Computed values

PBEsol predicts that MgZr2Au (P4mm) (remark: without LO-TO splitting) has an ω_max(Γ) of 238 1/cm.
PBEsol+DMFT predicts that MgLaNi2P2 (P-3m1) (-1.5% isotropic strain within the (11-20) plane) has a maximum long-time d-shell magnetic moment in the paramagnetic phase of 0.056 μ_B, a highest instantaneous on-site magnetic moment of the d electrons of 0.947 μ_B and a quasiparticle mass enhancement of 1.203.
PBEsol+DMFT predicts that MnTa2O6 (C2/m) (at the lattice parameters of MnV2O6) has a maximum long-time d-shell magnetic moment in the paramagnetic phase of 4.788 μ_B and a highest instantaneous on-site magnetic moment of the d electrons of 4.811 μ_B.
r2SCAN+D4 predicts that AgAlS2 (P63/mmc) has a calculated band gap of 2.1 eV. When AgAlS2 (chalcopyrite, I-42d) is measured, the band gap is 3.13 eV.
vdW-DF2 gives CdPbSe2 (P4/mmm) an elastic tensor component C13 of 21.08 GPa, an elastic tensor component C33 of 93.06 GPa, an elastic tensor component C44 of 16.47 GPa, a Poisson's ratio from the Hill-averaged bulk and shear moduli of 0.285, a longitudinal wave velocity of the polycrystalline aggregate of 3.388 km s⁻¹ and a S-wave velocity of the polycrystalline material of 1.859 km s⁻¹.
r2SCAN gives NbAu (Cmme) an e-ph coupling constant of 0.537 and an electron mean free path (EMFP) at 300 K of 6.862 nm.
TM gives HfPtS3Se (Cm) (remark: doubtful) a hole conductivity effective mass (directional harmonic mean) of 0.468 mₑ.
PBEsol gives VTi3C4 (Cmmm) a bulk modulus of 283 GPa.
HSE06 predicts that Cs2Na3LiSbAs (Pm) has a calculated direct band gap of 0.927 eV.
r2SCAN+D3(BJ)-ATM gives ScIn2AlO6 (C2/m) an enthalpy of formation of -2.6 eV per atom.
r2SCAN+D3(BJ) gives CS2 (C2/c) a softest optical mode frequency at q = 0 (negative if unstable) of 57.08 1/cm.
PBEsol predicts that stannite BeCu2SnS4 has a Hill-averaged shear modulus GH of 35.00 GPa, a Hill Young's modulus EH of 92.23 GPa, an elastic tensor component C11 of 112.8 GPa, an elastic tensor component C12 of 71.39 GPa, an elastic tensor component C13 of 68.55 GPa and an elastic tensor component C33 of 115.1 GPa.